Crystal & Space group & System & Method & Remark & Result \\
\hline
orthorhombic titanium disilicide (TiSi2) & Fddd, orthorhombic & Si-rich by 0.2 at.%, a < b < c & r2SCAN + dilute-defect thermodynamics & this method missed its lab check on diffusion in compounds; a lower path may exist & effective activation energy at 300 °C of diffusion by the divacancy, formation plus migration (along c) 5.05 eV \\
cubic cobalt monosilicide (CoSi) & P213, cubic & Si-rich by 0.2 at.% & r2SCAN + dilute-defect thermodynamics & this method missed its lab check on diffusion in compounds; a lower path may exist & effective activation energy at 300 °C of diffusion by the divacancy, formation plus migration 3.77 eV \\
cubic Mo3Al & Pm-3n, cubic & Al-rich by 0.2 at.% & RPBE + dilute-defect thermodynamics & the same calculation in r2SCAN missed its lab check on diffusion in compounds; a lower path may exist & effective activation energy at 300 °C of diffusion by the divacancy, formation plus migration 7.99 eV \\
hexagonal dipalladium silicide (Pd2Si) & P-62m, hexagonal & Pd-rich by 0.2 at.% & r2SCAN + dilute-defect thermodynamics & this method missed its lab check on diffusion in compounds; a lower path may exist; may depend on the cell's size; the crystal distorts easily, so it may depend on the cell & effective activation energy at 300 °C of diffusion by the divacancy, formation plus migration (in the basal plane) 2.56 eV \\
orthorhombic Ni5Al3 & Cmmm, orthorhombic & Ni-rich by 0.2 at.%, lattice parameter a smaller than b & RPBE + dilute-defect thermodynamics & the same calculation in r2SCAN missed its lab check on diffusion in compounds; a lower path may exist & effective activation energy at 300 °C of diffusion by the divacancy, formation plus migration (along c) 3.18 eV; effective activation energy at 300 °C of diffusion by the Al interstitial, formation plus migration (along c) 5.20 eV \\
cubic nickel monoaluminide (NiAl) & Pm-3m, cubic & Ni-rich by 0.2 at.% & PBEsol + dilute-defect thermodynamics & the same calculation in r2SCAN missed its lab check on diffusion in compounds; a lower path may exist & effective activation energy at 300 °C of diffusion by the divacancy, formation plus migration 3.34 eV; effective activation energy at 300 °C of diffusion by the Al interstitial, formation plus migration 6.11 eV \\
rhombohedral Al5Mo & R-3c, rhombohedral & Al-rich by 0.2 at.% & RPBE + dilute-defect thermodynamics & the same calculation in r2SCAN missed its lab check on diffusion in compounds; a lower path may exist & effective activation energy at 300 °C of diffusion by the divacancy, formation plus migration (in the basal plane) 4.59 eV; effective activation energy at 300 °C of diffusion by the Mo interstitial, formation plus migration (in the basal plane) 7.34 eV \\
ZrAl & Cmcm & 0.2 at.% excess Al & r2SCAN + dilute-defect thermodynamics & this method missed its lab check on diffusion in compounds; a lower path may exist & effective activation energy at 300 °C of diffusion by the divacancy, formation plus migration (along c) 5.56 eV \\
tetragonal tantalum trialuminide (Al3Ta) & I4/mmm, tetragonal & D0_22 structure, 0.2 at.% excess Ta & r2SCAN + dilute-defect thermodynamics & this method missed its lab check on diffusion in compounds; a lower path may exist & effective activation energy at 300 °C of diffusion by the divacancy, formation plus migration (along c) 7.34 eV \\
cubic osmium monosilicide (OsSi) & Pm-3m, cubic & Os-rich by 0.2 at.% & r2SCAN + dilute-defect thermodynamics & this method missed its lab check on diffusion in compounds; a lower path may exist; uses lower magnetic states in which it wasn't relaxed & effective activation energy at 300 °C of diffusion by the divacancy, formation plus migration 4.71 eV; effective activation energy at 300 °C of diffusion by the Os interstitial, formation plus migration 8.86 eV \\
cubic PtAl & P213, cubic & Al-rich by 0.2 at.% & PBEsol + dilute-defect thermodynamics & the same calculation in r2SCAN missed its lab check on diffusion in compounds; a lower path may exist & effective activation energy at 300 °C of diffusion by the divacancy, formation plus migration 4.23 eV \\
orthorhombic Al2Ti & Cmmm, orthorhombic & Ti-rich by 0.2 at.%, lattice parameter a smaller than b & r2SCAN + dilute-defect thermodynamics & this method missed its lab check on diffusion in compounds; a lower path may exist; uses lower magnetic states in which it wasn't relaxed & effective activation energy at 300 °C of diffusion by the divacancy, formation plus migration (along b) 5.02 eV; effective activation energy at 300 °C of diffusion by the Ti interstitial, formation plus migration (along b) 5.81 eV \\